Computed values

A Se_O center in baddeleyite (ZrO2) (O site with Zr coordination number 3 and average bond distance 2.09 Å, supercell moment 1 μB for charge +3, 0 μB for charge +2) was studied in DFT (r2SCAN) (remark: it has rearranged away from the named sites; one charge is never the lowest (negative U); such values missed their lab check), where its free-to-bound emission linewidth at 0 K (electron capture in charge state +3) equals 0.51 eV.
Within hybrid DFT (HSE06), Ag replacing Dy in bixbyite dysprosium oxide (site 8a, first coordination shell 6 × O, average site–O distance 2.28 Å) is found to have an Ag–O nearest-neighbour bond length for charge -1 of 2.24 Å, a silver displacement from the lattice site in the -1 charge state of 0.00 Å, an Ag–O nearest-neighbour bond length for charge -2 of 2.47 Å and a silver displacement from the lattice site in the -2 charge state of 0.08 Å.
the reaction AlHCl* → AlH* + Cl* on Al/Cu-terminated η2-CuAl(001) (axes b < c < a) was studied in rev-vdW-DF2 (remark: this method missed its lab check; the saddle has no imaginary mode on a rigid slab), where its ETS − EIS, with the adsorbed reactant as initial state equals 0.29 eV.
WSi2 (space group I4/mmm) (off-stoichiometric, +0.2 at.% W) was studied in PBEsol + dilute-defect thermodynamics (remark: the same calculation in r2SCAN missed its lab check on diffusion in compounds; a lower path may exist; may not be converged with the cell's size), where its total effective activation energy Qc for diffusion parallel to the c axis by the Si antisite/vacancy defect pair at 300 °C, sum of formation and migration terms equals 18.69 eV, its total effective activation energy Qc for diffusion parallel to the c axis by the W antisite/vacancy defect pair at 300 °C, sum of formation and migration terms equals 3.16 eV, its effective activation energy for divacancy-mediated diffusion along the c axis at 300 °C (formation + migration) equals 10.39 eV and its c-axis effective activation energy for diffusion mediated by W interstitials at 300 °C, E_f + Em equals 9.59 eV.
Within r2SCAN+rVV10//rev-vdW-DF2, the dissociation of adsorbed H2O into adsorbed OH and H on the Rh(211) surface precovered with 1.7 MeCp ligands per nm² (surface cell area 1.78 nm²) (remark: the same calculation in rev-vdW-DF2 missed its lab check on clean surfaces' barriers; the layer has a lower arrangement that the search missed; counts from the reactant's rearranged layer; the slab's lower magnetic state isn't used; the clean surface's cell may differ in width) is found to have an ETS(covered) − ETS(clean), both relative to the gas phase of 0.12 eV.
Within r2SCAN+rVV10, diethylzinc on bare IrO2(110) (not dissociated, surface concentration 0.83E14 cm-2) (remark: the thin slab distorts; at best metastable, as a reacted form is lower in r2SCAN+rVV10) is found to have a shortest Zn(adsorbate)-O(surface) bond length of 2.08 Å, a shortest H(adsorbate)-Ir(surface) bond length of 1.82 Å, a largest change in d(Zn–C) from the free to the adsorbed molecule of 0.071 Å, a largest change in d(C–H) from the free to the adsorbed molecule of 0.066 Å and a largest change in carbon-carbon bond length on adsorption of -0.014 Å.
Within DFT (LDA), monoclinic P21/c HfO2 with 6.25% cation-site Lu doping and 1.56% of O sites vacant for charge compensation (epitaxial constraint: polar phase (111), biaxial strain +2%, orientation of lowest energy for this phase, 1 SQS, Hf30Lu2O63) (remark: not checked against measurements) is found to have a smallest of the three pseudocubic lattice parameters of 4.901 Å, an intermediate pseudocubic lattice constant of 5.058 Å and a longest pseudocubic axis of 5.268 Å.
An O atom (bonded to 2 W at 2.08 to 2.23 Å, 1 Hf at 2.17 Å and 1 La at 2.79 Å; bonded to the added La; 1.7 Å into the monoclinic HfO2(010) from the electrode's outer plane) at La on Hf's site (2.7 Å into the monoclinic HfO2(010) from the electrode's outer plane) in a stack of monoclinic HfO2(010) between W(110) electrodes with 5.6 more O per nm² was studied in r2SCAN ΔSCF (remark: atoms' shifts narrowly missed their lab check; one small model of the interface; includes a wider rearrangement of the stack; atoms move off their sites; the oxide's binding energies are probably too high), where its O 1s core-electron binding energy (CEBE) from the Fermi level, with one-line calibration to experiment equals 530.32 eV.
Si–Si bond breaking by HF attack on Si(SiH3)(OH)2-SiH3 in water (cluster model for Si) (no further explicit solvent waters, etchant at 1 M, direct pathway, no adduct) was studied in DLPNO-CCSD(T)/CBS//B3LYP-D4 plus ωB97M-V/SMD solvation (remark: this method missed its lab check; the change with temperature is unreliable), where its common logarithm of the transition-state theory (TST) rate per bond per second in 1 molar etchant at 80 °C equals -12.9.
Within hybrid DFT (HSE06), interstitial O at the interfaces of SiO2 on both polar surfaces of Al0.25Ga0.75N (0.4 Å into the amorphous SiO2 from interface 2, the N face, (000-1), of Al0.25Ga0.75N against SiO2, bonded to 1 N + 1 Si at charge +1, bonded to 1 Al + 1 Ga + 1 Si at charge -2) (remark: one site in one model; not converged with the cell's size; this method missed its lab check; includes rebonding) is found to have a configuration-coordinate difference ΔQ between the 0 and -2 charge states of 22.4 amu^½ Å.
Within hybrid DFT (HSE06), the Mg_Ga-V_Ga complex in GaP (lowest-energy configuration for each charge state) (remark: the pair may not be bound; not checked against measurements) is found to have an Ω_rel for q = -3 with EF at the valence-band maximum of -6.6 Å3, a relaxation volume in charge state -3 with the Fermi level at the conduction band minimum of 3.1 Å3, a minimum dE_f/dε over defect orientations for biaxial tensile strain in the (001) plane, q = -3, EF at the VBM of 11 meV/%, a largest (most positive) strain derivative of the formation energy among defect orientations, (001) biaxial tension, charge state -3, Fermi level at the valence band maximum of 100 meV/%, a strain derivative of the defect formation energy for uniaxial stress along [110] (tensile strain positive), charge state -3, EF at the VBM, minimum over defect orientations of -4 meV/% and a maximum strain derivative of the defect formation energy over orientations, uniaxial tension along [110], charge state -3, Fermi level at the VBM of 103 meV/%.
Within HSE06 on r2SCAN geometries, cobalt interstitial in amorphous Nb2O5 (charge state q = +3, electron chemical potential at midgap, average over the cells' most stable sites) (remark: not checked against measurements; a learned potential made the glass; the glass settled further in some cells) is found to have a solution energy (atomic Co reference) of -5.75 eV.
NbBr5 on NbSi2(10-12) with Si termination and an I precoverage of 5.2 per nm² (surface cell area 1.53 nm²) was studied in r2SCAN+rVV10//rev-vdW-DF2 (remark: a rough estimate, and no saddle; the path's top lies elsewhere), where its energy cost of forcing the molecule through the layer, with respect to the gas equals 0.15 eV.
An In atom (bonded to 5 O; 3.47 Å from the defect) at an O vacancy (charge 0; the missing O was bonded to 2 Ga and 1 Zn; nearest metals Ga at 1.5 Å, Ga at 1.7 Å, Zn at 2.1 Å, Ga at 3.2 Å and In at 3.5 Å) in amorphous In-Ga-Zn oxide (In:Ga:Zn = 10:1:1) was studied in HSE06 on r2SCAN geometries (remark: such values missed their lab check, which had only other elements; a learned potential made the glass; it may ionize in a larger cell), where its C_Q(¹¹⁵In) equals -261 MHz.
Cu diffusion along the Σ19 (331)[1-10] symmetric tilt grain boundary in fcc Al was studied in DFT (r2SCAN) (remark: this method missed its lab check), where its relative stability of substitutional Cu (energy above the lowest-energy Cu state there) equals 0.11 eV, its energy of the Cu–vacancy complex on Al sites above the most stable Cu configuration there equals 0.51 eV and its excess energy of interstitial or interstitialcy Cu over the most favorable Cu state there equals 0.00 eV.
Within LAK with a full core hole on r2SCAN geometries, an O atom (neighbours Ga at 1.86 Å (which has 4 O), Ga at 1.91 Å (4 O), In at 2.13 Å (5 O)) in amorphous 2:3:1 indium-gallium-zinc oxide (quenched configuration 7, free of defects, after an energy-lowering rearrangement, broadening width 1 eV, measured ZnO peak used as the energy calibration standard) (remark: not checked against measurements; a learned potential made the glass) is found to have a maximum cross-section σ_max of the 1st of 2 O K-edge absorption peaks of 1.29 Mb and an O K-edge XAS intensity at the top of peak 2 of 2 (as a cross section) of 0.39 Mb.
An O atom (bonded to 1 Ga and 3 Zn; to 1 Ga and 2 Zn without the defect; 3.98 Å from the defect) at interstitial H (charge +1; as a hydroxyl; nearest metals Zn at 2.3 Å, Zn at 2.4 Å, Zn at 2.5 Å, Zn at 2.6 Å and In at 2.8 Å) in amorphous In-Ga-Zn oxide (In:Ga:Zn = 1:3:6) was studied in DFT (r2SCAN) (remark: such values missed their lab check; a learned potential made the glass; includes a lasting rearrangement of the glass; the sign means little, as η is near 1), where its ¹⁷O quadrupole coupling C_Q (eQV_zz/h) equals 1.81 MHz and its quadrupolar asymmetry equals 0.93.
Within r2SCAN+rVV10, single Y atom on suspended single-layer 1T-TiS2 with one V_S in the top face (remark: this method missed its lab check) is found to have an E_ads at the most favorable site, referenced to the isolated atom, positive for binding of 6.09 eV, a transition-state energy for penetration relative to the free atom of -4.19 eV, a lowest-energy-site energy with respect to bulk yttrium of -1.76 eV, a transition-state energy of through-layer migration, bulk yttrium as reference of 0.14 eV, a ΔE at the most stable site, relative to an adatom on the defect-free sheet of 0.46 eV and an energy change from an adatom on the pristine sheet to the transition state for crossing the sheet of 2.36 eV.
Within DFT (LDA), wz-AlN:Ca,Zr with 16.7% Ca and 16.7% Zr as percentages of all cation sites (biaxially strained (-2%) (0001) film, single Al32Ca8Zr8N48 SQS, coherent polarization reversal through the layered hexagonal phase) (remark: not checked against measurements) is found to have a polarization reversal barrier of 386.2 meV per formula unit, an E_reversed − E_initial (dopants fixed in place) of -16.6 meV per formula unit and a ½ΔP on switching, c-axis component of 123.3 μC/cm².
an added boron atom in amorphous W2N (ensemble mean over cells, highest-energy saddle on the easiest percolating route) was studied in DFT (r2SCAN) (remark: a learned potential made the glass), where its B–host nearest-neighbor distance equals 2.02 Å and its coordination number of B equals 4.7.
gaseous GeCl2(OH)2 (name: dichlorodihydroxygermane) was studied in G0W0@ωB97X-D3(BJ)//ωB97X-D3(BJ) (remark: not checked against measurements), where its binding energy of occupied level 12, counted from the highest, with levels of like energy grouped equals 25.3 eV, its binding energy of occupied level 13, counted from the highest, with levels of like energy grouped equals 26.0 eV and its binding energy of occupied level 14, counted from the highest, with levels of like energy grouped equals 31.9 eV.
the surface reaction SiH2I2_ad → SiH2I_ad + I_ad on Si-terminated CoSi2(111) in the presence of 9.0 coadsorbed Cl per nm² (surface cell area 1.12 nm²) was studied in RPBE//rev-vdW-DF2 (remark: not checked against measurements; the surface itself rearranges; the layer rearranges into a higher form than its reference, and a lower one may exist; may include a further rebuilding of the surface), where its surface reaction energy ΔE, each adsorbate in its own cell equals 3.36 eV.
the aqueous cleavage of the Y-O bond of Y(OH)2(H2O)-OY(OH)2(H2O) (a cluster model of Y2O3) by HCl (3 further explicit waters, etchant at 1 mol/L, its parts already together, an alternative to the lowest path found, a path on which the metal first binds the new group) was studied in LC-ωPBE-D3(BJ)/SMD//B3LYP-D4 (remark: this method missed its lab check; the metal has fewer neighbors than in many solids, so may react far more easily than its film; the metal may hold too few waters; ωB97M-V's barriers on metals are below measured ones; forms with a further bridge, which can be much lower, were left out), where its Gibbs free energy of activation ΔG‡ at 25 °C for the greatest climb from the reactants or any previously reached minimum equals 51.1 kJ/mol.
Within transition-state theory on RPBE//r2SCAN+rVV10, the etch step CH3F(g) → CH3 (on 1 As) + F (on 1 Ga) (CH3F breaking its C-F bond) on bare In0.5Ga0.5As(110) (1.46 nm² cell) (remark: not checked against measurements; the alloy is an ordered stand-in) is found to have a log base 10 of the number of barrier crossings per second per open site from the gas at 25 °C and 1 Torr of -14.1, a log base 10 of the number of barrier crossings per second per open site from the gas at 250 °C and 1 Torr of -7.3 and a log base 10 of the number of barrier crossings per second per open site from the gas at 600 °C and 1 Torr of -3.5.